Computed values

* Pt3AgAuCu2 in P1: PET-OMAD-S (machine-learned potential) enthalpy of mixing ΔH_mix from the C2/m end members Pt3Ag2Cu2 and Pt3Au2Cu2 -2.796 meV/atom